Simulation summary

Formula  Space group  Functional  Result
GeSi₃  R3m  SCAN  average volume per atom 20.6 Å^3/atom
δ-titanium hydride  Fm3̄m  PW91  N(E) within ~0.2 eV of E_F 0.569 states/eV per atom; Fermi-surface average of v_F 1.932 10⁵ m/s